Calculated properties

Task: estimate the HSE06 result for interstitial H in amorphous InGaZnO4 (cooling rate of 270 × 10¹² K/s) (168-atom sample no. 3) (remark: a learned potential made the glass; not checked against measurements; the RPA puts such levels lower in energy).
Answer: thermodynamic transition level (+1/-1) below EC (most favorable site per charge state, only hydride configurations at q = -1) -1.02 eV and CTL (+1/-1) depth from the CBM, most stable site at each charge -0.72 eV

Q: What does r²SCAN give for a self-trapped hole center in the peroxide configuration (q = +2) in amorphous In-Ga-Zn oxide (1:3:2 cation ratio) (on atoms within a few Å of an O site at the top of the valence band, originally bonded to Ga at 1.84 Å, Ga at 1.86 Å, Zn at 1.97 Å) (remark: a learned potential made the glass; not checked against measurements, and a related check on crystals missed; one site in one model; the holes would rather be in the valence band)?
A: The (2+/0) transition level below the conduction band is 1.81 eV and the (2+/0) transition level above the valence band is -0.10 eV.

Task: estimate the HSE06 (relaxed in HSE06) result for nitrogen incorporated in place of oxygen in an amorphous oxide of In, Ga and Zn in the atomic ratio 1:1:2 (at an O site originally bonded to Zn at 1.96 Å, Zn at 1.97 Å, Zn at 2.12 Å, In at 2.17 Å) (remark: a learned potential made the glass; not checked against measurements, and a related check on crystals missed; one site in one model).
Answer: (1+/0) donor level below the conduction band 1.68 eV, (0/1−) acceptor level below the conduction band 0.79 eV, (1+/1−) transition level above the valence band 1.21 eV, (1+/0) donor level above the valence band 0.77 eV and (0/1−) acceptor level above the valence band 1.66 eV

Task: estimate the HSE06 (relaxed in HSE06) result for self-localized holes in the peroxide configuration (q = +2) in an amorphous In-Zn-O network with 2 In to every 1 Zn (on atoms within a few Å of an O site at the top of the valence band, originally bonded to In at 2.02 Å, In at 2.03 Å, Zn at 2.34 Å) (remark: a learned potential made the glass; not checked against measurements, and a related check on crystals missed; one site in one model; includes a lasting rearrangement of the glass).
Answer: (2+/0) transition level below the conduction band 1.09 eV, (2+/1+) double donor level below the conduction band 0.82 eV, (2+/0) transition level above the valence band 0.82 eV and (2+/1+) double donor level above the valence band 1.08 eV